First-principles data

With r2SCANh, we obtain for ZrRuO4 (zirconium ruthenium oxide) (space group I41md, tetragonal) a net spin moment of 0.00 Bohr magnetons per atom.

With r2SCAN, we obtain for Zr6AlGe (zirconium aluminum germanide) (space group Fm-3m, cubic) a net spin moment of 0.00 Bohr magnetons per atom.

With r2SCAN, we obtain for δ-tantalum mononitride a net spin moment of 0.00 Bohr magnetons per atom.

Calculations on VSiF7 (space group P21/m, monoclinic) with r2SCAN+U+rVV10 (remark: the magnetic order is undecided) yield a net spin moment of 0.22 Bohr magnetons per atom.

With r2SCAN, we obtain for SrMo2O7 (space group P-1) a net spin moment of 0.00 Bohr magnetons per atom.

With r2SCAN, we obtain for Nb4Ge3 (niobium germanide) (space group I222, orthorhombic) a net spin moment of 0.00 Bohr magnetons per atom.

Calculations on Hg15Ni13O28 (space group P-3) with r2SCAN yield a net spin moment of 0.00 Bohr magnetons per atom.

Calculations on BeVS3 (beryllium vanadium sulfide) (space group C2221, orthorhombic) with r2SCAN+rVV10 yield a net spin moment of 0.00 Bohr magnetons per atom.

With r2SCAN+rVV10, we obtain for La4AsO2 (space group C2/m, monoclinic) a net spin moment of 0.04 Bohr magnetons per atom.

Calculations on O1-nickel(IV) oxide with r2SCAN+U+rVV10 yield a net spin moment of 0.00 Bohr magnetons per atom.

With vdW-DF3-opt2, we obtain for Bi2GeTe4 (space group R-3m) a net spin moment of 0.00 Bohr magnetons per atom.

With r2SCAN+U, we obtain for CuVF4 (copper vanadium fluoride) (space group P1, triclinic) (remark: the magnetic order is undecided) a net spin moment of 0.27 Bohr magnetons per atom.